Calculated properties

Crystal  Symmetry  Case  Functional  Remark  Result
Pd atom dissolved interstitially in amorphous Cu<sub>50</sub>Zr<sub>50</sub>  -  largest-void insertion with ionic relaxation, mean of the per-site values  RPBE on r2SCAN geometries  not checked against measurements; a learned potential made the glass; other atoms move most in some hops  solution energy at the easiest hop's saddle (against bulk Pd) -0.13 eV
amorphous In-Ga oxide (In:Ga = 2:1)  -  O atom (of a hydroxyl; neighbours Ga at 1.96 Å (which has 5 O), Ga at 2.28 Å (5 O), In at 2.28 Å (6 O); H at 0.990 Å; 0.99 Å from the defect) at interstitial H (charge +1; as a hydroxyl; nearest metals Ga at 2.4 Å, In at 2.6 Å, Ga at 2.7 Å, In at 2.7 Å and Ga at 2.8 Å), 1 eV broadening, energy scale calibrated to ZnO's measured peak  r2SCAN with half a core hole  such values missed their lab check; a learned potential made the glass  onset of the O K-edge absorption (where the cross-section reaches 0.25 Mb) 534.33 eV; centroid of the O K-edge absorption (over 528 to 548 eV) 540.10 eV; peak energy of the O K-edge absorption (1st of 2 peaks) 535.7 eV; peak energy of the O K-edge absorption (2nd of 2 peaks) 539.5 eV
monoclinic HfO2  P21/c  Ba on Hf's site next to a vacancy of O, in its lowest form at each charge  DFT-r2SCAN  not checked against measurements  transition level above valence band (-1/-2) 4.42 eV; pressure coefficient of the transition level's height above the valence band (-1/-2) 18 meV/GPa; pressure coefficient of the transition level's depth below the conduction band (-1/-2) -13 meV/GPa
cubic gallium arsenide (GaAs)  F-43m  substitutional Si on the Ga site at the Ga core of a Lomer dislocation, Burgers vector 1/2⟨110⟩, line along ⟨110⟩, glide plane (001), core structure: 5/7 ring, one defect per 16.0 Å of line  DFT-r2SCAN  the crystal between the cell's cores is strongly sheared  distance from Si to its nearest atom (in the bulk, charge +1) 2.40 Å; Löwdin charge of Si (in the bulk, charge +1) 0.38 e
Cl diffusion within the Σ5 symmetric tilt grain boundary with (310) boundary plane and [001] tilt axis in fcc Cu  -  -  DFT-PBEsol  the same calculation in r2SCAN missed its lab check  activation energy including any defect formation (along [001]) 0.87 eV; activation energy including any defect formation (along [1-30]) 1.33 eV; activation energy in the easiest direction minus the bulk's -0.73 eV; activation energy in the easiest direction minus the bulk's, plus the segregation energy -1.83 eV
CaF2(111)  -  reaction Ca* + F* + HCOOH(g) → Ca(HCOO)* + HF(g) at a top Ca atom (originally bonded to 7 F), 1.52 nm² cell  RPBE//r2SCAN+rVV10  not checked against measurements  reaction energy of the ligand's uptake 0.43 eV
aqueous reaction with reactants H<sub>2</sub>O and Ge(OH)<sub>2</sub>(GeH<sub>3</sub>)(OGeH<sub>3</sub>) and products GeH<sub>3</sub>(OH) and Ge(OH)<sub>3</sub>(GeH<sub>3</sub>)  -  pure water as a continuum only, non-dissociated solutes at 1 mol/L  LC-ωPBE-D3(BJ)/SMD//B3LYP-D4  checked against only a few measurements  Gibbs energy of reaction at 25 °C -2.3 kJ/mol
cubic SrTiO<sub>3</sub> (Pm-3m) with La/(La+Sr) = 12.5% (2.1×10²¹ cm⁻³)  -  periodically repeated neutral dopants, lattice constants fixed at the undoped r2SCAN values, no SOC  LAK on r2SCAN geometries  the same calculation in HSE06 missed its lab check; forms that distort the whole host were lower  calculated change in the band gap (undoped host with as many electrons in jellium) 0.181 eV; optical effective mass (undoped host with as many electrons in jellium) 0.824 m_e; unscreened plasma energy (undoped host with as many electrons in jellium) 1.87 eV
pristine (10-10)-oriented slab of wurtzite-phase ZnO  -  surface Zn atom (bonded to 3 O, and to C of the adsorbate; 0.3 Å above the adsorbate-free surface's top heavy atom; one of 2 alike) beside the adsorbed product of the step AlMe2* → AlMe* + Me* (earlier: AlMe3 monomer dissociates at its bond to Me), adsorbed at an areal density of 0.75/nm²  r2SCAN ΔSCF on r2SCAN+rVV10 geometries  its lab check passed, but had no case like this; its calibration, in a metal, may not carry over; the product may have lower forms  core-level Zn 2p3/2 binding energy (from the vacuum level of the adsorbate-free surface, calibrated to one measured line) 1026.12 eV
ordered Hf<sub>0.5</sub>Zr<sub>0.5</sub>O<sub>2</sub>  Pc  W–N complex (W<sub>Hf</sub>–N<sub>O</sub>), polar orthorhombic phase, Hf and Zr in alternate (001) planes, charge -1, spin 1, on the O site with 2 Hf and 2 Zr at a mean 2.19 Å, about C1 symmetry, nucleus: Zr with 7 O at 2.04 to 2.25 Å, 3.44 Å from the atom with the most spin  PBEsol on HSE06 geometries  hardly checked against measurements for such a metal; the isotropic part is numerically unsure by about 3 MHz; the isotropic part lacks core polarization  isotropic ⁹¹Zr hyperfine coupling a -6.99 MHz
amorphous In-Ga-Zn-O (In:Ga:Zn = 5:1:3)  -  O atom (bonded to 1 Ga and 2 Zn; 2.95 Å from the defect) at an O vacancy holding two H (charge +2; as one H on metal and a hydroxyl; the missing O was bonded to 2 In, 1 Ga and 1 Zn; nearest metals In at 2.2 Å, Zn at 2.2 Å, In at 2.3 Å, Ga at 2.3 Å and In at 3.4 Å)  LAK on r2SCAN geometries  such values missed their lab check; a learned potential made the glass  quadrupole coupling C_Q of ¹⁷O 3.97 MHz
the reaction AlCpCl* → Al(Cp)* + Cl* on Al/Cu-terminated θ-CuAl2(101)  -  -  RPBE//rev-vdW-DF2  this method puts whole depositions too far uphill  reaction energy (each species adsorbed separately) -0.20 eV
Ge(111) with a single hydrogen atom chemisorbed on each first-layer germanium atom  -  etch step (*Ge)SiHF2 + HF(g) + H2O(g) → *GeH + H2O(g) + SiHF3(g) (HF breaking the last Si-Ge back bond, with H2O as the proton's relay), computational cell spanning 1.25 nm² in the surface plane  r2SCAN+rVV10  other bonds change too  zero-point correction to the activation barrier (from the adsorbed state) -0.09 eV; zero-point correction to the transition-state energy (relative to the separated reactants) 0.07 eV; zero-point correction to the reaction energy (from the separated reactants to the separated products) 0.02 eV
amorphous Al<sub>2</sub>O<sub>3</sub>/amorphous SiO<sub>2</sub> heterostructure  -  Al atom (bonded to 4 O at 1.68 to 1.82 Å; 2.3 Å from the defect's centre; 1.1 Å into the amorphous Al2O3 from the interface) at an O vacancy with added H (charge +3; 0.6 Å into the amorphous Al2O3 from the interface) in a stack  HSE06 ΔSCF  atoms' shifts narrowly missed their lab check; one small model of the interface; includes a wider rearrangement of the stack; atoms move off their sites; the passivant doesn't stay bonded at the defect; the frozen core made Al's shifts 12% off in test molecules  core-level Al 2p binding-energy shift (relative to the mean line inside the amorphous Al2O3 without the defect) 2.33 eV
(111) face of TiN with a full O adlayer, one-third H-capped, occupying the positions of the missing next N layer  -  C atom (in C11H24HfN3, which has no bond to the surface; bonded to 3 H and N; one of 6 alike) of reacted HfCp(NMe2)3 (turned into C11H24HfN3 (with H from the slab, with no bond to the surface)), adsorbed at an areal density of 0.62/nm²  r2SCAN on r2SCAN+rVV10 geometries  an idealized termination; other products may be lower  Bader charge of C (ground state) 0.26 e; range of the initial-state C 1s shifts over the like atoms (highest less lowest) 0.64 eV
polar orthorhombic (Pca21) HfO2 with Na on 6.25% of the cation sites and compensating vacancies on 4.69% of the O sites  -  stress-free, one quasi-random Hf30Na2O61 cell, lowest unconstrained path found for polarization reversal in 32 formula units  DFT-PBEsol  not checked against measurements; the path passes a structure below both polar states  switching barrier 9.6 meV per formula unit
Si vacancy with added H near the interface of pseudomorphic Si0.5Ge0.5 on Si(001)  -  3.4 angstroms inside the silicon from interface 1  DFT-r2SCAN  one site in one model; not checked against measurements  binding energy (positive if bound) relative to interstitial H 6.8 Å into the Si (Fermi level at the VBM of Si0.5Ge0.5) 2.32 eV; binding energy (positive if bound) relative to interstitial H 6.8 Å into the Si (Fermi level at mid-gap of Si0.5Ge0.5) 2.12 eV; binding energy (positive if bound) relative to interstitial H 6.8 Å into the Si (Fermi level at the CBM of Si0.5Ge0.5) 1.71 eV
amorphous In-Ga-Zn oxide (In:Ga:Zn = 1:4:1)  -  In atom (with a share of the trapped electrons; neighbours O at 2.23, 2.33, 2.41 and 2.53 Å; nearest metal Ga at 3.05 Å; 3.9 Å from the defect) at interstitial H (charge -1; as a hydroxyl; nearest metals Ga at 2.3 Å, Ga at 2.5 Å, Ga at 2.5 Å, Ga at 2.6 Å and Ga at 2.7 Å)  DFT-r2SCAN  such values missed their lab check, which had only other elements; a learned potential made the glass; it may ionize in a larger cell; metals trap two of the electrons, and in HSE06 such forms are almost never as stable as charge +1  quadrupole coupling C_Q of ¹¹⁵In -227 MHz; field-gradient asymmetry η 0.31
Hf(NEtMe)4 adsorbed on a free monolayer of WS2  -  associative (non-dissociative) adsorption at 0.72 nm⁻²  r2SCAN+rVV10  not checked against measurements  adsorption energy (negative if bound) -0.83 eV
amorphous Ga-Zn mixed oxide with a molar Ga-to-Zn ratio of 1:5  -  Zn atom (bonded to 4 O at 1.96 to 2.01 Å) (the lower in coupling of 2 such), pristine, quenched model 7  HSE06 on r2SCAN geometries  such values missed their lab check; a learned potential made the glass  quadrupole coupling C_Q of ⁶⁷Zn -11.5 MHz
RuH<sub>2</sub>(PF<sub>3</sub>)<sub>3</sub>* on Al/Ru-terminated RuAl(110)  -  -  optB88-vdW//rev-vdW-DF2  the same calculation in rev-vdW-DF2 missed its lab check; some starts fell apart, so it may be short-lived  formation energy (against Ru(s), HF(g), PH3(g) and H2(g)) -8.65 eV
amorphous silicon oxycarbide with 9% C and no H (modelled as Si42C10O64)  -  reaction Si-C + HCl → Si-Cl + H-C of one molecule with one Si-C bond, at one 1.88 Å bond picked for a low transition state, with the attacked Si bonded to 2 O and 2 C, and the leaving C to 4 Si at angles of 87°, 109° and 139° to the bond  r2SCAN on r2SCAN+rVV10 geometries  the same calculation in r2SCAN+rVV10 missed its lab check on reaction energies; the glass is a bond-switching model  reaction energy (from the free gas and the empty glass, negative if favourable) 1.07 eV
bare Mo(110) surface  -  band of the umbrella of CH3 bonded to Mo and Si (mixed with the antisymmetric deformation of CH3 bonded to Mo and Si; 3 modes per cell) at the reacting site after the step SiHMe3 → SiMe3* + H*, cell covering 1.1 square nanometres  r2SCAN+rVV10  such values missed their lab check in r2SCAN+rVV10; the product may have lower forms  harmonic wavenumber (intensity-weighted mean) 1335 cm-1; harmonic wavenumber with D in place of H 986 cm-1
substitutional Nb on the Mo site in amorphous Mo<sub>2</sub>C  -  averaged over the different sites  RPBE on r2SCAN geometries  not checked against measurements; a learned potential made the glass; sites were chosen for an easy hop of the host's atom  binding energy to a neighbouring Mo vacancy (positive if they attract) 0.10 eV; barrier to hop into a neighbouring Mo vacancy 0.74 eV; activation energy of the vacancy hop relative to Mo's own (barrier difference less binding) -0.34 eV
one Cd atom on a free-standing trigonal-prismatic (1H) WS<sub>2</sub> monolayer with two adjacent S top-bottom pairs missing  -  at its landing site  r2SCAN+rVV10  -  Bader charge of Cd 0.48 e; Hirshfeld moment of Cd 0.00 μB; net spin moment 0.0 μB; shortest Cd-W distance 2.81 Å
a-InGaZnO<sub>4</sub> (6.9 OH/nm²)  -  C atom (in C8H20N2OTa; bonded to N and 3 C) of the adsorbed product of the step O-Ta(NtBu)(NEt2)2* + H2O → O-Ta(NtBu)(NEt2)(OH)* + HNEt2 (earlier: Ta(NtBu)(NEt2)3 binds at O-H and loses NEt2 as HNEt2), adsorbed at an areal density of 0.86/nm²  HSE06 ΔSCF on r2SCAN+rVV10 geometries  not checked against measurements; one small patch, and a learned potential made the glass; the surface is metastable, as it has a lower form; the product may have lower forms  core-level C 1s binding-energy shift (relative to C bonded to N and 3 C in gaseous Ta(NtBu)(NEt2)3) -0.77 eV
a Si vacancy with added H near the interface of HfSiO4 on Si(001)  -  3.1 Å into the Si from interface 1, the upper (001) face of Si against HfSiO4  HISS  one site in one model; one charge is only metastable; the defect moves or rebonds away from this site; its rebonding leaves an atom further out short of a bond; its depth differs with its charge; the same calculation in HSE06 missed its lab check  transition level above valence band of Si (+3/+2) -0.24 eV; transition level above valence band of Si (+3/+1) -0.13 eV; transition level above valence band of Si (+2/+1) -0.03 eV
amorphous Ga-Zn mixed oxide with a molar Ga-to-Zn ratio of 5:1  -  metal with a share of the trapped electrons at an O vacancy (charge 0)  r2SCAN ΔSCF  not checked against measurements; a learned potential made the glass; some sites include a lasting rearrangement of the glass  core-level Ga 2p binding-energy shift (relative to its element's mean in the defect-free film, mean over 60 sites where that is Ga) -0.38 eV; core-level Ga 2p binding-energy shift (relative to its element's mean in the defect-free film, lowest of 60 sites where that is Ga) -1.03 eV; core-level Ga 2p binding-energy shift (relative to its element's mean in the defect-free film, highest of 60 sites where that is Ga) 0.30 eV; scatter (1σ) of the core-level Ga 2p binding-energy shift (over 60 sites where that is Ga) 0.27 eV; core-level Ga 2p binding-energy shift (relative to its element's mean in the defect-free film, mean over the 50 sites where it's bonded to 3 O) -0.39 eV; core-level Ga 2p binding-energy shift (relative to its element's mean in the defect-free film, mean over the 10 sites where it's bonded to 4 O) -0.33 eV
the aqueous cleavage of the Si-O bond of SiF3-OSiH3 (a cluster model of SiO2) by HF  -  2 further explicit waters, etchant at 1 mol/L, associative path  LC-ωPBE-D3(BJ)/SMD//B3LYP-D4  this method missed its lab check  Gibbs energy of the reactant complex relative to the separated reactants (25 °C) 26.7 kJ/mol; Gibbs energy of the first transition state relative to the separated reactants (Si-F forms and H transfer, 25 °C) 32.6 kJ/mol; Gibbs energy of the first intermediate relative to the separated reactants (adduct, 25 °C) 14.9 kJ/mol; Gibbs energy of the second transition state relative to the separated reactants (Si-O forms and H transfer, 25 °C) 49.5 kJ/mol; Gibbs energy of the second intermediate relative to the separated reactants (adduct, 25 °C) 9.2 kJ/mol; Gibbs energy of the third transition state relative to the separated reactants (Si-O breaks, 25 °C) 39.3 kJ/mol
bond cleavage in HCHO* to yield CH<sub>2</sub>* and O* on Ru(0001) with an acetylacetonate adlayer of 2.5 ligands nm⁻²  -  1.59 nm² cell, acac: acetylacetonate  harmonic transition-state theory on rev-vdW-DF2  this method missed its lab check on clean surfaces' barriers; the barrier may be too high, as the path starts above the reactants' lowest state  log10 of the forward rate constant in s⁻¹ (200 °C) 4.0; log10 of the forward rate constant in s⁻¹ (300 °C) 5.6; log10 of the forward rate constant in s⁻¹ (400 °C) 6.7; log10 of the backward rate constant in s⁻¹ (300 °C, per site at unit coverages) -3.6
reaction SiH<sub>3</sub>Cl* → SiH<sub>3</sub>* + Cl* on Si-terminated Mo<sub>3</sub>Si(110) precovered with 3.7 N(CH<sub>3</sub>)<sub>2</sub> per nm²  -  1.35 nm² of surface per periodic cell  rev-vdW-DF2  this method missed its lab check on clean surfaces' barriers; an adsorbed state may be short-lived; the layer rearranges into a higher form than its reference, and a lower one may exist; the search may have missed a lower arrangement of the layer  activation barrier from the adsorbed reactant 0.42 eV
wurtzite aluminum nitride  P6<sub>3</sub>mc  Mo at the Al position (Mo<sub>Al</sub>), charge -1, spin 2, about C1 symmetry, nucleus: Al with 4 N at 1.86 to 1.91 Å, 3.13 Å from the atom with the most spin  DFT-HSE06  the sign means little, as η is near 1  quadrupole coupling eQVzz/h of ²⁷Al -3.58 MHz; field-gradient asymmetry η 0.90